DFT results

GaSb [F-43m], Ga primary knock-on atom (PKA), bonded to 4 Sb, 144-atom cell at 0 K, kicked about 3° off [100], 53° from pointing at a bonded neighbour, on a line that passes 2.0 Å from the Sb atom 4.7 Å ahead
functional: r2SCAN molecular dynamics
greatest distance of the primary recoil atom from its original site for an initial kinetic energy of 6.91 eV: 3.09 angstrom
greatest distance of the primary recoil atom from its original site for an initial kinetic energy of 8.29 eV: 3.54 angstrom
greatest distance of the primary recoil atom from its original site for an initial kinetic energy of 9.95 eV: 3.93 angstrom
greatest distance of the primary recoil atom from its original site for an initial kinetic energy of 11.9 eV: 4.28 angstrom
greatest distance of the primary recoil atom from its original site for an initial kinetic energy of 13.1 eV: 5.19 angstrom
greatest distance of the primary recoil atom from its original site for an initial kinetic energy of 14.3 eV: 6.49 angstrom

BN [F-43m], B primary knock-on atom (PKA), bonded to 4 N, 184-atom cell at 0 K, kicked along [-1 0.15 0.55], 46° from pointing at a bonded neighbour, on a line that passes 0.7 Å from the N atom 2.9 Å ahead
functional: r2SCAN molecular dynamics
greatest distance of the primary recoil atom from its original site for an initial kinetic energy of 97.2 eV: 3.93 angstrom
greatest distance of the primary recoil atom from its original site for an initial kinetic energy of 106 eV: 4.59 angstrom

InP [F-43m], recoiling In atom, bonded to 4 P, 144-atom cell at 0 K, kicked about 3° off [-1-1-1], 68° from pointing at a bonded neighbour, on a line that passes 2.2 Å from the P atom 4.4 Å ahead
functional: r2SCAN molecular dynamics
greatest distance of the primary recoil atom from its original site for an initial kinetic energy of 6.91 eV: 2.74 angstrom
greatest distance of the primary recoil atom from its original site for an initial kinetic energy of 8.29 eV: 3.14 angstrom
greatest distance of the primary recoil atom from its original site for an initial kinetic energy of 11.9 eV: 5.37 angstrom

GaN [P63mc], recoiling Ga atom, wurtzite structure, bonded to 4 N, 192-atom cell at 0 K, kicked about 3° off the line of one of its bonds, towards that neighbour, 3° from pointing at a bonded neighbour, 108° from the c axis, on a line that passes 0.1 Å from the N atom 1.9 Å ahead
functional: r2SCAN molecular dynamics
greatest distance of the primary recoil atom from its original site for an initial kinetic energy of 11.9 eV: 1.19 angstrom
greatest distance of the primary recoil atom from its original site for an initial kinetic energy of 14.3 eV: 1.34 angstrom
greatest distance of the primary recoil atom from its original site for an initial kinetic energy of 17.2 eV: 1.52 angstrom
greatest distance of the primary recoil atom from its original site for an initial kinetic energy of 20.6 eV: 1.74 angstrom
greatest distance of the primary recoil atom from its original site for an initial kinetic energy of 24.8 eV: 2.10 angstrom
greatest distance of the primary recoil atom from its original site for an initial kinetic energy of 27.1 eV: 3.47 angstrom

Al2O3, recoiling Al atom, corundum structure, bonded to 6 O, 190-atom cell at 0 K, kicked along [0.22 -0.47 0.25 1], 41° from pointing at a bonded neighbour, on a line that passes 0.7 Å from the Al atom 2.6 Å ahead
functional: r2SCAN molecular dynamics
greatest distance of the primary recoil atom from its original site for an initial kinetic energy of 4.8 eV: 0.62 angstrom
greatest distance of the primary recoil atom from its original site for an initial kinetic energy of 8.29 eV: 0.79 angstrom
greatest distance of the primary recoil atom from its original site for an initial kinetic energy of 14.3 eV: 1.01 angstrom
greatest distance of the primary recoil atom from its original site for an initial kinetic energy of 17.2 eV: 1.10 angstrom
greatest distance of the primary recoil atom from its original site for an initial kinetic energy of 20.6 eV: 1.20 angstrom
greatest distance of the primary recoil atom from its original site for an initial kinetic energy of 24.8 eV: 1.31 angstrom

WSe2, W primary knock-on atom (PKA), 2H polytype, bonded to 6 Se, 150-atom cell at 0 K, at r2SCAN+rVV10's lattice, kicked along [1 -0.71 -0.29 -0.73], 24° from pointing at a bonded neighbour, on a line that passes 1.0 Å from the Se atom 2.3 Å ahead
functional: r2SCAN molecular dynamics
greatest distance of the primary recoil atom from its original site for an initial kinetic energy of 29.7 eV: 4.13 angstrom
greatest distance of the primary recoil atom from its original site for an initial kinetic energy of 32.6 eV: 4.26 angstrom
greatest distance of the primary recoil atom from its original site for an initial kinetic energy of 35.7 eV: 4.40 angstrom